Within DFT (PBEsol), BaSrO4 (space group Cmmm) (-1% biaxial strain in the (100) plane) is found to have a lowest optical phonon frequency at Γ (imaginary shown as negative) of -143.5 cm-1, a relative permittivity εr (electronic contribution, averaged over directions) of 3.555 and a directionally averaged long-wavelength refractive index of 1.885.
Within PET-MAD-S 1.6 (machine-learned potential), ordered In0.4Al0.6P (space group Imm2, #44) (remark: without LO-TO splitting) is found to have a highest optical phonon frequency at Γ of 438 cm-1.